First-principles data

According to MACE-MPA-0+D3(BJ) (machine-learned potential), aluminium niobate [Cmmm] (+2% equibiaxial strain in (100)) has an elastic strain energy of 13.31 meV atom⁻¹ and an average in-plane stress (tensile positive) of 9.734 GPa.
According to DFT-PBEsol, W4Zn3CdO16 [P2] has a cell volume per atom of 11 Å^3/atom.
According to BLYP+U, ZnK2GeO4 [I-4] (keeping the K2CdGeO4 lattice) (remark: doubtful: it relaxed to a cell whose proportions differ from the given one's by over 8%) has a theoretical bandgap of 2.5 eV.
According to DFT-r2SCAN, TiSiC2 [R3m] (+2% biaxial strain parallel to (0001), zero out-of-plane strain) has an average nearest-neighbor distance of 1.955 angstrom, a smallest first-neighbour distance of silicon of 1.894 angstrom and a distance from silicon to the furthest atom in its first coordination sphere of 1.972 angstrom.